hybrid DFT (HSE06) run on orthorhombic Ba3GeS3O2 (Cmm2, #35) finished: calculated band gap = 3.66 eV
hybrid DFT (HSE06) run on AlAsS3Se (P1) finished: calculated band gap = 2.37 eV
hybrid DFT (HSE06) run on orthorhombic Al4P2AsSb (Amm2, #38), (001) biaxial strain, ε∥ = +1.5%, ε⊥ = 0 finished: calculated band gap = 1.24 eV
MVS run on monoclinic KHBrI (Pm, #6) finished: calculated band gap = 5.24 eV
r2SCANh run on orthorhombic Cu2CdTiS2Se2 (Fmm2, #42) finished: calculated band gap = 1.41 eV
DFT (PBEsol) run on rhombohedral Pb2Zn5S5Te2 (R3m, #160), at the lattice parameters of Cd2Zn5S5Te2 finished: calculated band gap = 0.43 eV
DD-r2SCANH run on tetragonal perovskite potassium niobate, +2% uniaxial deformation along [001] finished: calculated band gap = 3.62 eV
hybrid DFT (HSE06) run on tetragonal BaAuCdGe2 (I-4m2, #119) finished: calculated band gap = 0.00 eV